Within HSE06 ΔSCF on r²SCAN+rVV10 geometries, an F atom (bonded to C; one of 6 alike) of intact adsorbed hexafluoroacetylacetone (enol) on bare bixbyite In2O3(111) (coverage 0.56 per nm²) (remark: not checked against measurements) is found to have a ΔEB(F 1s) vs. F bonded to C in gas-phase Hhfac, mean of 6 alike atoms of -1.67 eV.
An F atom (bonded to Ge of the surface) of reacted SF6 (split into F3S (on Ge), F (on Ge) and 2 × F (on Si)) on bare Si0.5Ge0.5(100), with buckled dimers (p(2×2)) (coverage 0.82 per nm²) was studied in PBEsol ΔSCF on r²SCAN+rVV10 geometries (remark: not checked against measurements; one random arrangement of the alloy; other products may be lower), where its F 1s core-level shift (CLS) from the line of F bound to S in gas-phase SF6 equals -5.90 eV.
Within HSE06 ΔSCF on r²SCAN+rVV10 geometries, an F atom (bonded to Si; F-Si 1.63 Å) of intact adsorbed SiF4 on bare m-ZrO2(-111) surface (0.75 nm⁻² coverage) (remark: not checked against measurements; at best metastable, as a reacted form is lower) is found to have a F 1s core-level shift (CLS) from the line of F bound to Si in gas-phase SiF4 of -4.10 eV.
Within PBEsol ΔSCF on r²SCAN+rVV10 geometries, an F atom (bonded to 2 Hf of the surface; one of 3 alike) of reacted NF3 (split into N (on O) and 3 × F (on Hf)) on bare m-HfO2(001) surface (0.95 nm⁻² coverage) (remark: not checked against measurements; the surface is metastable, as it has a lower form; other products may be lower) is found to have a F 1s core-level shift (CLS) from the line of F bound to N in gas-phase NF3 of -4.19 eV.